First-principles data

InP (indium phosphide), nitrogen–phosphorus defect pair (N(P)–P(In)), spin-1/2 defect with charge +1 in a roughly C_3v configuration by PBEsol on HSE06 geometries (remark: this charge is never the stable one) => sum of In atomic spin populations 0.02 electrons, sum of N atomic spin populations 0.66 electrons, sum of P atomic spin populations 0.32 electrons